First-principles data

cubic PdAgZn2 (#225); PBEsol; frequency of the lowest Γ-point optical mode (negative values denote imaginary frequencies) 123.3 cm-1
orthorhombic CuGe3As4 (#31); PET-OMat-S (machine-learned potential); frequency of the lowest Γ-point optical mode (negative values denote imaginary frequencies) 50.19 cm-1
NaAlP2Se6 (C2); MACE-MPA-0+D3(BJ) (machine-learned potential); frequency of the lowest Γ-point optical mode (negative values denote imaginary frequencies) 66.63 cm-1
trigonal AlAsSiS (#156); rVV10; frequency of the lowest Γ-point optical mode (negative values denote imaginary frequencies) 82.45 cm-1
trigonal Na2ThF6 (#162); PBEsol; frequency of the lowest Γ-point optical mode (negative values denote imaginary frequencies) 89.21 cm-1
CdHgOSe (Pca21); PBEsol; frequency of the lowest Γ-point optical mode (negative values denote imaginary frequencies) 21.36 cm-1
tetragonal YRhPO (#129); PBEsol; frequency of the lowest Γ-point optical mode (negative values denote imaginary frequencies) 63.73 cm-1
orthorhombic Ag2SnSe3 (#43); MACE-MPA-0 (machine-learned potential); frequency of the lowest Γ-point optical mode (negative values denote imaginary frequencies) 20.37 cm-1
rhombohedral InGa4AsSb4 (#160); PET-OMat-S (machine-learned potential); frequency of the lowest Γ-point optical mode (negative values denote imaginary frequencies) 28.71 cm-1
monoclinic TeSe5 (#5); PBEsol; frequency of the lowest Γ-point optical mode (negative values denote imaginary frequencies) 60.69 cm-1
monoclinic SrBiO2Cl (#11); MACE-MPA-0 (machine-learned potential); frequency of the lowest Γ-point optical mode (negative values denote imaginary frequencies) 60.27 cm-1
trigonal K2Pb2AsSb (#156); PBEsol; frequency of the lowest Γ-point optical mode (negative values denote imaginary frequencies) 27.81 cm-1
tetragonal Ta5Rh4Pd (#123); PBEsol; frequency of the lowest Γ-point optical mode (negative values denote imaginary frequencies) 46.97 cm-1
tetragonal SrScSb (#129); PET-OMat-S (machine-learned potential); frequency of the lowest Γ-point optical mode (negative values denote imaginary frequencies) 69.05 cm-1
tetragonal BaNiRuGe2 (#119); SevenNet-l3i5 (machine-learned potential) (remark: doubtful: it relaxed to a cell whose proportions differ from the given one's by over 8%); frequency of the lowest Γ-point optical mode (negative values denote imaginary frequencies) 75.80 cm-1
CdInAsS (R3m); PET-MAD-S 1.6+D3(BJ) (machine-learned potential); frequency of the lowest Γ-point optical mode (negative values denote imaginary frequencies) 38.88 cm-1
rhombohedral Hf3RhS6 (#148); MACE-MPA-0 (machine-learned potential); frequency of the lowest Γ-point optical mode (negative values denote imaginary frequencies) 72.30 cm-1
rhombohedral MgHf2C (#160); PET-MAD-S 1.6 (machine-learned potential); frequency of the lowest Γ-point optical mode (negative values denote imaginary frequencies) 105.5 cm-1
orthorhombic La6ZnIn5 (#65); PET-OMat-S (machine-learned potential); frequency of the lowest Γ-point optical mode (negative values denote imaginary frequencies) 14.50 cm-1
tetragonal TiNi4Cu3 (#139); PBEsol; frequency of the lowest Γ-point optical mode (negative values denote imaginary frequencies) 149.8 cm-1
monoclinic Ag5F3Br2 (#12); SevenNet-l3i5 (machine-learned potential) (remark: doubtful: it relaxed to a cell whose proportions differ from the given one's by over 8%); frequency of the lowest Γ-point optical mode (negative values denote imaginary frequencies) 15.97 cm-1
Ti2MoAl3 (Cmmm); PET-OMat-S (machine-learned potential); frequency of the lowest Γ-point optical mode (negative values denote imaginary frequencies) 183.8 cm-1
rhombohedral NiGaO3 (#148); PBEsol; frequency of the lowest Γ-point optical mode (negative values denote imaginary frequencies) 169.9 cm-1
CoPtZn2 (Fm-3m); PBEsol; frequency of the lowest Γ-point optical mode (negative values denote imaginary frequencies) 162.6 cm-1
tetragonal AlSnS2 (#140); LDA; frequency of the lowest Γ-point optical mode (negative values denote imaginary frequencies) 65.86 cm-1
monoclinic Sr2AgGe2 (#12); PBEsol; frequency of the lowest Γ-point optical mode (negative values denote imaginary frequencies) 34.05 cm-1
orthorhombic IrAsTe (#29); PBEsol; frequency of the lowest Γ-point optical mode (negative values denote imaginary frequencies) 101.9 cm-1
orthorhombic K3F2Br (#71); PET-MAD-S 1.6 (machine-learned potential); frequency of the lowest Γ-point optical mode (negative values denote imaginary frequencies) 52.50 cm-1
monoclinic Mg2Zn2S3Te (#8); PBEsol; frequency of the lowest Γ-point optical mode (negative values denote imaginary frequencies) 45.10 cm-1
tetragonal Pb4GeTe5 (#79); PET-MAD-S 1.6 (machine-learned potential); frequency of the lowest Γ-point optical mode (negative values denote imaginary frequencies) -26.91 cm-1
tetragonal Ti4VGa5 (#123); PBEsol; frequency of the lowest Γ-point optical mode (negative values denote imaginary frequencies) 68.34 cm-1
hexagonal Hf3Ti3Ge2Si (#189); PBEsol; frequency of the lowest Γ-point optical mode (negative values denote imaginary frequencies) 111.3 cm-1